{"formula": "bare Rh(111)", "case": "surface Rh atom (bonded to 9 Rh, and to N of the adsorbate; 0.1 Å above the adsorbate-free surface's top heavy atom; one of 3 alike) beside adsorbed atomic N, coverage 1.01 per nm²", "xc": "r²SCAN+rVV10", "shortest Rh–Rh bond length [angstrom]": 2.63, "maximum Rh–Rh bond length [angstrom]": 2.80, "bond length between surface Rh and adsorbate N [angstrom]": 1.88}